{"compound": "clean Mo(110)", "system": "C atom (in C8H21N2Si; bonded to N and 3 C; one of 2 alike) of reacted SiH2(NHtBu)2 (split into C8H21N2Si (on Mo) and H (on Mo)), adsorbate coverage of 0.65 per nm²", "method": "RPBE ΔSCF on r2SCAN+rVV10 geometries", "remark": "its lab check passed, but had no case like this; other products may be lower", "C 1s BE (vs. EF, one-point calibration to experiment) [eV]": 286.31}
{"compound": "cubic RuSi", "space_group": "Pm-3m", "system": "(123)[-1-11] shear loading, all other σij = 0", "method": "r²SCAN", "remark": "past the first instability in r2SCAN", "effective elastic constant of the slowest sound wave at shear strain γ = 17.5% [GPa]": 14.3}